Calculated properties

With GGA-PBEsol, we obtain for the band of the rock of CH3 bonded to C (mixed with the C-C stretch of CH3 bonded to C; 2 modes per cell) at the reacting site after the step O-H* + Ru(EtCp)(dmpd) → O-Ru(EtCp)* + Hdmpd (dmpd = 2,4-dimethylpentadienyl) on (101) surface of α-cristobalite SiO2 with 4.9 Q³ silanols/nm² (1.6 nm² cell) (remark: not checked against measurements; the product may have lower forms) an IR band intensity per simulation cell (electric field along the surface normal) of 4.5 km/mol.